Computed values

Compound & Space group & Case & Theory & Remark & Result \\
\hline
cubic NiPtScSn & F-43m, no. 216 & Zr incorporated on the Sc sublattice (Zr(Sc)), 1-in-8 replacement & DFT-r2SCAN & doubtful: it includes the strain energy of another functional's geometry & substitution energy 0.35 eV \\
Cr3Si-type GeV3 & - & - & PBEsol+DMFT & - & largest lasting magnetic moment of any d shell in the paramagnetic regime 0.308 μB; largest instantaneous d-shell moment m_inst 1.889 μB \\
IrPdSi2 & P21/m & (010) surface, 3.5 Å film & DFT (LDA) & - & E_vac − EF 4.88 eV \\
tetragonal Cs2H4Pt & P42/mnm, no. 136 & (100)-oriented surface, d_slab = 9.1 Å & DFT-r2SCAN & - & electron affinity χ 1.08 eV \\
LaRhAgGa2 & P4/nmm & (100) surface, 4.3 Å film & DFT-PBEsol & - & surface energy γ 1.16 J/m² \\
rhombohedral Hg3Te5Zn2 & R3m, no. 160 & (11-20)-oriented surface, d_slab = 4.5 Å & DFT-HSE06 & - & calculated band gap 2.35 eV \\
rhombohedral GeLa8S3Se4 & R-3m, no. 166 & neutral La vacancy (V(La)) (next to 3 S and 3 Se), periodic cell with 32 atoms & vdW-DF3-opt2 & - & electronic density of states near the Fermi level (within about 0.4 eV) 0.466 states/eV per atom \\
WVS4 & P-3m1 & Cr substituting for V, 1 in 6 & HSE06+D3(BJ) & - & substitution energy 1.58 eV \\